Computed values

Within optB88-vdW, Ti4WNbSi2C8 (space group Pm, #6) (remark: doubtful: it includes the strain energy of another functional's geometry) is found to have a formation energy referenced to the Pm phases of WTi2SiC4 and NbTi2SiC4 of -7.669 meV atom⁻¹.